First-principles data

Fm-3m Pt(111) on Fd-3m C(111), fit 2 by r²SCAN+rVV10 with HSE06 band edges (remark: this method failed a lab check: a barrier's change between two metals on one substrate) → n-type SBH 4.21 eV, p-type SBH 1.10 eV; vs experiment: Pt on C (diamond): Schottky barrier for holes = 2 eV (oxidised surface, boron-doped)
Ba$_3$ThN$_2$Br in R3m, rhombohedral by r²SCAN+rVV10 → first-step mass gain due to Mg uptake 9.7 %
cubic CaSe(100) covered by cubic Co$_2$MnSn(100) by r²SCAN+rVV10 with HSE06 band edges (remark: this method failed a lab check: a barrier's change between two metals on one substrate) → n-type SBH 0.699 eV, p-type SBH 2.15 eV
Na$_2$Fe$_2$GeO$_6$ in P4$_3$, tetragonal by r²SCAN+U → incompressibility 49 GPa